Simulation summary

Crystal	System	Method	Remark	Result
ZnS (wurtzite), Cd content 4.17% of cation sites	stress-free, one quasi-random Zn46Cd2S48 cell, single domain	PBEsol	not checked against measurements	piezoelectric constant e33 0.18 C/m²; piezoelectric constant e31 -0.16 C/m²; piezoelectric constant e15 -0.10 C/m²; piezoelectric constant e31,f of a clamped film -0.22 C/m²
cation-deficient wurtzite ZnO with 2.08% of cation sites vacant to compensate Y on 4.17% of cation sites	stress-free, one quasi-random Zn45Y2O48 cell, single domain	r2SCAN+rVV10	not checked against measurements	piezoelectric constant e33 1.41 C/m²; piezoelectric constant e31 -0.53 C/m²; piezoelectric constant e15 -0.46 C/m²; piezoelectric constant e31,f of a clamped film -1.24 C/m²
polar Pca2₁ phase of ZrO2 with 6.25 cat.% Nd and compensating vacancies on 1.56% of O sites	(001) film at -2% biaxial strain, one quasi-random Zr30Nd2O63 cell, single domain, axis 1 the long one and 3 along the polarization as counted from fluorite	PBEsol	not checked against measurements	piezoelectric constant e33 -1.13 C/m²; piezoelectric constant e31 -0.61 C/m²; piezoelectric constant e32 -1.96 C/m²; piezoelectric constant e15 -0.03 C/m²; piezoelectric constant e24 0.89 C/m²
Zn0.67Mg0.33O (wurtzite), Sr content 16.7% of cation sites	stress-free, one quasi-random Zn24Mg16Sr8O48 cell, single domain	LDA	not checked against measurements	piezoelectric constant e33 1.48 C/m²; piezoelectric constant e31 -0.61 C/m²; piezoelectric constant e15 -0.55 C/m²; piezoelectric constant e31,f of a clamped film -1.48 C/m²
wurtzite GaN with Ca on 8.33% of the cation sites and Nb on 4.17% of the cation sites	stress-free, one quasi-random Ga42Ca4Nb2N48 cell, single domain	LDA	not checked against measurements	piezoelectric constant e33 1.05 C/m²; piezoelectric constant e31 -0.47 C/m²; piezoelectric constant e15 -0.32 C/m²; piezoelectric constant e31,f of a clamped film -0.85 C/m²
ZrO2:(Ge,Sn) in the polar Pca2₁ phase, on 3.12% and 3.12% of cation sites respectively	stress-free, one quasi-random Zr30GeSnO64 cell, single domain, axis 1 the long one and 3 along the polarization as counted from fluorite	r2SCAN	not checked against measurements	piezoelectric constant e33 -1.83 C/m²; piezoelectric constant e31 -2.69 C/m²; piezoelectric constant e32 -2.16 C/m²; piezoelectric constant e15 -0.43 C/m²; piezoelectric constant e24 0.85 C/m²
Sr and Ge co-doped wurtzite GaN (4.17% and 4.17% of cation sites, respectively)	stress-free, one quasi-random Ga44Sr2Ge2N48 cell, single domain	LDA	not checked against measurements	piezoelectric constant e33 0.80 C/m²; piezoelectric constant e31 -0.43 C/m²; piezoelectric constant e15 -0.34 C/m²; piezoelectric constant e31,f of a clamped film -0.65 C/m²
polar orthorhombic (Pca21) ZrO2 with Sc on 12.5% of the cation sites and W on 6.25% of the cation sites	stress-free, one quasi-random Zr26Sc4W2O64 cell, single domain, axis 1 the long one and 3 along the polarization as counted from fluorite	r2SCAN	not checked against measurements	piezoelectric constant e33 -1.86 C/m²; piezoelectric constant e31 -2.81 C/m²; piezoelectric constant e32 -2.19 C/m²; piezoelectric constant e15 -0.50 C/m²; piezoelectric constant e24 0.58 C/m²
ZnO (wurtzite), Ca content 25% of cation sites	(0001) film at +2% biaxial strain, one quasi-random Zn36Ca12O48 cell, single domain	PBEsol	not checked against measurements	piezoelectric constant e33 1.94 C/m²; piezoelectric constant e31 -0.49 C/m²; piezoelectric constant e15 -0.33 C/m²; piezoelectric constant e31,f of a clamped film -1.95 C/m²
polar orthorhombic (Pca21) Hf0.5Zr0.5O2 with Sc on 12.5% of the cation sites and Mo on 6.25% of the cation sites	stress-free, one quasi-random Hf13Zr13Sc4Mo2O64 cell, single domain, axis 1 the long one and 3 along the polarization as counted from fluorite	r2SCAN+rVV10	not checked against measurements	piezoelectric constant e33 -1.80 C/m²; piezoelectric constant e31 -2.36 C/m²; piezoelectric constant e32 -1.92 C/m²; piezoelectric constant e15 -0.42 C/m²; piezoelectric constant e24 0.64 C/m²
ZrO2:(Sc,W) in the polar Pca2₁ phase, on 6.25% and 3.12% of cation sites respectively	stress-free, one quasi-random Zr29Sc2WO64 cell, single domain, axis 1 the long one and 3 along the polarization as counted from fluorite	PBEsol	not checked against measurements	piezoelectric constant e33 -1.66 C/m²; piezoelectric constant e31 -1.91 C/m²; piezoelectric constant e32 -1.88 C/m²; piezoelectric constant e15 -0.31 C/m²; piezoelectric constant e24 0.76 C/m²
polar Pca2₁ phase of ZrO2 with 12.5 cat.% Sc and compensating vacancies on 3.12% of O sites	(001) film at -2% biaxial strain, one quasi-random Zr28Sc4O62 cell, single domain, axis 1 the long one and 3 along the polarization as counted from fluorite	r2SCAN	not checked against measurements; the polar phase is strongly distorted	piezoelectric constant e33 1.60 C/m²; piezoelectric constant e31 2.52 C/m²; piezoelectric constant e32 -1.91 C/m²; piezoelectric constant e15 0.41 C/m²; piezoelectric constant e24 1.13 C/m²
Hf0.5Zr0.5O2:(La,Ta) in the polar Pca2₁ phase, on 6.25% and 6.25% of cation sites respectively	(001) film at +2% biaxial strain, one quasi-random Hf14Zr14La2Ta2O64 cell, single domain, axis 1 the long one and 3 along the polarization as counted from fluorite	LDA	not checked against measurements	piezoelectric constant e33 -2.34 C/m²; piezoelectric constant e31 -2.65 C/m²; piezoelectric constant e32 -1.86 C/m²; piezoelectric constant e15 -0.48 C/m²; piezoelectric constant e24 0.56 C/m²
polar Pca2₁ phase of Hf0.25Zr0.75O2 with 3.12 cat.% Ba and compensating vacancies on 1.56% of O sites	stress-free, one quasi-random Zr24Hf7BaO63 cell, single domain, axis 1 the long one and 3 along the polarization as counted from fluorite	r2SCAN	not checked against measurements	piezoelectric constant e33 -1.40 C/m²; piezoelectric constant e31 -1.91 C/m²; piezoelectric constant e32 -1.93 C/m²; piezoelectric constant e15 -0.33 C/m²; piezoelectric constant e24 0.61 C/m²
Mg and Sn co-doped wurtzite GaN (12.5% and 12.5% of cation sites, respectively)	stress-free, one quasi-random Ga36Mg6Sn6N48 cell, single domain	PBEsol	not checked against measurements	piezoelectric constant e33 1.01 C/m²; piezoelectric constant e31 -0.49 C/m²; piezoelectric constant e15 -0.32 C/m²; piezoelectric constant e31,f of a clamped film -0.79 C/m²
Pca21-phase Hf0.5Zr0.5O2 doped with 6.25% Gd and 3.12% Ti (cation-site basis) and containing 1.56% compensating O vacancies (O-site basis)	stress-free, one quasi-random Zr15Hf14Gd2TiO63 cell, single domain, axis 1 the long one and 3 along the polarization as counted from fluorite	HSE06	not checked against measurements; functionals disagree widely	piezoelectric constant e33 -1.90 C/m²